Calculated properties

crystal; symmetry; case; theory; result
alpha-MoSi2; I4/mmm; -; HSE06+SOC; "intrinsic carrier concentration ni at T = 300 K 5.4e+20 per cm³; intrinsic carrier concentration ni at T = 600 K 5.5e+20 per cm³; intrinsic carrier concentration ni at T = 900 K 5.6e+20 per cm³"
Pt4SeS3; #115; at T = 300 K; r2SCAN meta-GGA; "Λ_median of heat-carrying phonons 160 nm; median velocity of the phonons responsible for heat conduction 2.3 km/s; median relaxation time of heat-carrying phonons 64 ps"
salesite Cu(IO3)(OH); -; at T = 300 K; r2SCAN+rVV10; "lattice thermal conductivity along the a axis within a single 100 nm grain 2.4 W/m·K; lattice thermal conductivity κL of an individual 100 nm crystallite along the b axis 4.1 W/m·K; phonon thermal conductivity in the c direction inside one 100 nm grain 1.5 W/m·K"
MgCdZn2S4; #121; conduction-band electrons; HSE06+SOC; "maximum power factor per unit relaxation time (PF/τ) at 300 K 1.9 ×10¹⁰ W/(m K² s); maximum power factor per unit relaxation time (PF/τ) at 600 K 5.2 ×10¹⁰ W/(m K² s); maximum power factor per unit relaxation time (PF/τ) at 900 K 9.3 ×10¹⁰ W/(m K² s)"